DFT results

the reaction CCH2NH2* → CCHNH2* + H* on Co/Si-terminated CoSi2(110) by rev-vdW-DF2 (remark: this method missed its lab check) → activation barrier from the adsorbed reactant 0.93 eV
adsorbed AlH(CH3)2 splitting into adsorbed AlH(CH3) and adsorbed CH3 on the Al-terminated (110) facet of Al3Ta, precovered with 8.6 CH3 nm⁻², surface cell area 1.4 nm² by optB88-vdW//rev-vdW-DF2 (remark: the same calculation in rev-vdW-DF2 missed its lab check on clean surfaces' barriers; an adsorbed state may be short-lived; the layer has a lower arrangement that the search missed; the surface itself rearranges; the layer rearranges into a higher form than its reference, and a lower one may exist; only an estimate, as no saddle converged; a reactant or product has no intact minimum) → activation barrier from the adsorbed reactant 0.68 eV
reaction SiH2I2* → SiH2I* + I* on Si-terminated NbSi2(10-12) precovered with 3.9 N(CH3)2 per nm², surface cell area 1.53 nm² by optB88-vdW//rev-vdW-DF2 (remark: the same calculation in rev-vdW-DF2 missed its lab check on clean surfaces' barriers; an adsorbed state may be short-lived; it may split as it lands; the layer rearranges into a higher form than its reference, and a lower one may exist; only an estimate, as no saddle converged) → activation barrier from the adsorbed reactant 0.84 eV
Pt(CH3)(CO)* → Pt(CO)* + CH3* on Pt(111) by optB88-vdW//rev-vdW-DF2 (remark: the same calculation in rev-vdW-DF2 missed its lab check) → activation barrier from the adsorbed reactant 0.48 eV
bond scission CH3CH2OH(a) → CH2CH2OH(a) + H(a) on Mo(110) with an ethylbenzene adlayer of 1.7 molecules/nm², 1.75 nm² cell, PhEt: ethylbenzene by optB88-vdW//rev-vdW-DF2 (remark: the same calculation in rev-vdW-DF2 missed its lab check on clean surfaces' barriers; the search may have missed a lower arrangement of the layer) → activation barrier from the adsorbed reactant 0.78 eV, reverse activation barrier from the separately adsorbed products 1.17 eV
reaction Ti(CH3CH(CH3)O)* → Ti(CH3C(CH3)O)* + H* on Si/Ti-terminated Ti5Si3(0001) by RPBE//rev-vdW-DF2 (remark: the program warned about an electronic state) → activation barrier from the adsorbed reactant 0.60 eV
reaction Cu(dmap)* → Cu(CH3N(CH3)CH2C(CH3)O)* + H* on Al/Cu-terminated η2-CuAl(001) (axes b < c < a), dmap: 1-dimethylamino-2-propoxide by r2SCAN+rVV10//rev-vdW-DF2 (remark: the same calculation in rev-vdW-DF2 missed its lab check; the barrier may be too low, as DFT didn't follow the whole path) → activation barrier from the adsorbed reactant 1.44 eV
the reaction SiClF2* → SiClF* + F* on Si-terminated HfSi(210) (axes b < c < a) by optB88-vdW//rev-vdW-DF2 (remark: the same calculation in rev-vdW-DF2 missed its lab check) → activation barrier from the adsorbed reactant 0.30 eV
reaction SiH3CH3* → CH3* + SiH3* on Si-terminated PtSi(011) (axes b < a < c) precovered with 3.8 CH2CHCH2 per nm², surface cell area 1.58 nm² by optB88-vdW//rev-vdW-DF2 (remark: the same calculation in rev-vdW-DF2 missed its lab check on clean surfaces' barriers; the barrier may be too high, as the path starts above the reactants' lowest state) → activation barrier from the adsorbed reactant 2.23 eV, reverse activation barrier from the separately adsorbed products 2.95 eV, energy of the transition state relative to the gas-phase reactant 1.74 eV, energy of the transition state less that on the clean surface, both relative to the gas 0.79 eV
HCOOH(ads) → HCO(ads) + OH(ads) on Cl-covered Ru(0001), initial Cl coverage 5.9 atoms nm⁻², surface cell area 1.02 nm² by r2SCAN+rVV10//rev-vdW-DF2 (remark: the same calculation in rev-vdW-DF2 missed its lab check on clean surfaces' barriers; the barrier may be too high, as the path starts above the reactants' lowest state) → activation barrier from the adsorbed reactant 0.95 eV, reverse activation barrier from the separately adsorbed products 0.81 eV, energy of the transition state less that on the clean surface, both relative to the gas 0.71 eV
the reaction N(CH3)2* → CH3NCH2* + H* on Si-terminated Mo5Si3(110) by r2SCAN+rVV10//rev-vdW-DF2 (remark: the same calculation in rev-vdW-DF2 missed its lab check) → activation barrier from the adsorbed reactant 1.46 eV
the reaction HCOOH* → HCOO* + H* on Rh(111) precovered with 1.3 hfac per nm², 1.57 nm² cell, hfac: hexafluoroacetylacetonate by rev-vdW-DF2 (remark: this method missed its lab check on clean surfaces' barriers) → activation barrier from the adsorbed reactant 0.46 eV, reverse activation barrier from the separately adsorbed products 1.03 eV
reaction Ni(CH2CHCH2)(Cp)* → Ni(CH2CHCH)(Cp)* + H* on Ni-terminated δ-Ni2Si(100) (axes b < a < c) precovered with 5.7 CH3 per nm², surface cell area 1.05 nm² by optB88-vdW//rev-vdW-DF2 (remark: the same calculation in rev-vdW-DF2 missed its lab check on clean surfaces' barriers; the layer rearranges into a higher form than its reference, and a lower one may exist) → activation barrier from the adsorbed reactant 0.98 eV, energy of the transition state relative to the gas-phase reactant 0.11 eV
Ta(CH3)(NH)Cl* → Ta(CH3)Cl* + NH* on TaN(10-11) (ε phase, N-term.) by RPBE//rev-vdW-DF2 (remark: the saddle has no imaginary mode on a rigid slab) → activation barrier from the adsorbed reactant 0.98 eV
reaction AlCl* → Al* + Cl* on Al/Rh-terminated RhAl(110) precovered with 5.9 Cl per nm², surface cell area 1.01 nm² by optB88-vdW//rev-vdW-DF2 (remark: the same calculation in rev-vdW-DF2 missed its lab check on clean surfaces' barriers; an adsorbed state may be short-lived; only an estimate, as no saddle converged) → activation barrier from the adsorbed reactant 1.39 eV, reverse activation barrier from the separately adsorbed products 0.09 eV
the reaction MoF6* → MoF5* + F* on Si-terminated tetragonal MoSi2(112) precovered with 4.8 I per nm², 1.24 nm² cell by RPBE//rev-vdW-DF2 (remark: the surface itself rearranges; the layer rearranges into a higher form than its reference, and a lower one may exist; a ligand has nearly left the adsorbed molecule; the reactant is unbound in this method, so this means little) → activation barrier from the adsorbed reactant 0.03 eV
dissociation of adsorbed Al(CH3)2Cl into adsorbed Al(CH3)Cl and CH3 on the Al-terminated (001) surface of θ-CuAl2 carrying 2.2 1-dimethylamino-2-propoxide (dmap) ligands per nm², 1.83 nm² cell, dmap: 1-dimethylamino-2-propoxide by optB88-vdW//rev-vdW-DF2 (remark: the same calculation in rev-vdW-DF2 missed its lab check on clean surfaces' barriers; the surface itself rearranges; the layer rearranges into a higher form than its reference, and a lower one may exist; getting through the layer probably has a higher barrier) → activation barrier from the adsorbed reactant 0.70 eV, energy of the transition state relative to the gas-phase reactant -0.79 eV
the reaction NH3* → NH2* + H* on Al/Co-terminated CoAl(110) precovered with 6.6 Al(CH3) per nm², 0.91 nm² cell by r2SCAN+rVV10//rev-vdW-DF2 (remark: the same calculation in rev-vdW-DF2 missed its lab check on clean surfaces' barriers; the layer rearranges into a higher form than its reference, and a lower one may exist; the slab's lower magnetic state isn't used) → activation barrier from the adsorbed reactant 0.93 eV, reverse activation barrier from the separately adsorbed products 1.24 eV, energy of the transition state relative to the gas-phase reactant 0.48 eV, energy of the transition state less that on the clean surface, both relative to the gas 0.65 eV
ligand dissociation Al(N(CH3)2)2Cl(ad) → Al(N(CH3)2)Cl(ad) + N(CH3)2(ad) on Ni2Al3(10-11) (Al-terminated) by RPBE//rev-vdW-DF2 → activation barrier from the adsorbed reactant 0.92 eV, energy of the transition state relative to the gas-phase reactant -0.98 eV
dissociation of adsorbed HCOOH into adsorbed CHOH and O on CH2CHCH2-precovered Ir(111) (2.9 CH2CHCH2 per nm²), surface cell area 1.03 nm² by RPBE//rev-vdW-DF2 (remark: the reactant is unbound in this method, so this means little) → activation barrier from the adsorbed reactant 1.30 eV
dissociation of adsorbed CH2NH2 into adsorbed CHNH2 and H on Ni/Si-terminated NiSi(010) (b < a < c setting) by r2SCAN+rVV10//rev-vdW-DF2 (remark: the same calculation in rev-vdW-DF2 missed its lab check) → activation barrier from the adsorbed reactant 1.56 eV
CHNH(ads) → HCN(ads) + H(ads) on Al-terminated D023-ZrAl3(110) by rev-vdW-DF2 (remark: this method missed its lab check) → activation barrier from the adsorbed reactant 1.24 eV
Si2Cl6* → 2 SiCl3* on Si-terminated C54 TiSi2(111) with 8.8 CH3/nm² preadsorbed, surface cell area 1.36 nm² by optB88-vdW//rev-vdW-DF2 (remark: the same calculation in rev-vdW-DF2 missed its lab check on clean surfaces' barriers; the surface itself rearranges; the layer rearranges into a higher form than its reference, and a lower one may exist; may include a further rebuilding of the surface; only an estimate, as no saddle converged) → activation barrier from the adsorbed reactant 4.80 eV, energy of the transition state relative to the gas-phase reactant 4.19 eV
reaction AlH3(N(CH3)3)* → AlH2(N(CH3)3)* + H* on Al/Ir-terminated IrAl(110) precovered with 6.8 Cl per nm², surface cell area 1.02 nm² by rev-vdW-DF2 (remark: this method missed its lab check on clean surfaces' barriers; it may split as it lands; the saddle has no imaginary mode on a rigid slab) → activation barrier from the adsorbed reactant 0.06 eV